First-principles data

[MACE-MPA-0 (machine-learned potential)] rhombohedral NaK₄NBr₂ (R3̄m, rhombohedral) (remark: doubtful: it relaxed to a cell whose proportions differ from the given one's by over 8%): elastic stiffness coefficient c11 = 7.18 GPa, elastic stiffness coefficient c12 = 10.48 GPa, elastic stiffness coefficient c13 = 9.32 GPa, elastic stiffness coefficient c33 = 15.08 GPa, elastic stiffness coefficient c44 = 10.02 GPa
[HSE] hexagonal W₄SiC₂P (P6̄m2, hexagonal): theoretical energy band gap = 0.00 eV
[r2SCAN+SOC] monoclinic LaYSc₂Au₄Si₄ (C2/m, monoclinic): theoretical energy band gap = 0.00 eV
[r²SCAN] tetragonal ordered PtIn₀.₅Ga₀.₅ (P4/mmm, tetragonal): minimum optical phonon frequency ω_min at the Γ point (imaginary modes negative) = 37.67 cm^-1
[SCAN+rVV10] trigonal Mg₆Ir₂Rh (P3̄m1, trigonal): V/N = 15.9 Å³ per atom
[r²SCAN] orthorhombic Mg₂NiO₃ (Immm, orthorhombic): total magnetic moment per atom = 0.00 Bohr magnetons per atom
[r²SCAN] orthorhombic CsAuCdSe₂ (Cmme, orthorhombic), +1.5% biaxial strain in the (001) plane: static k value = 11.0
[HSE] hexagonal LiBa₂AgP₂ (P6̄m2, hexagonal), on the lattice of LiBa2AgAs2: theoretical minimum direct energy gap = 1.309 eV
[PET-OMat-S (machine-learned potential)] ScInN2 (P3m1), at 12 GPa: V/N = 13.4 Å³ per atom
[HSE] cubic Pt₃AuAl₈ (Pm3̄m, cubic) (remark: without LO-TO splitting): ω_max(Γ) = 324 cm^-1
[revTPSS] TiB (Cmcm): density of states within about 0.2 eV of the Fermi energy = 0.518 states/eV per atom, average band velocity magnitude at E_F = 3.841 10⁵ m/s
[HSE] Ti2Cr (Cmcm), at 2 GPa: theoretical energy band gap = 0.00 eV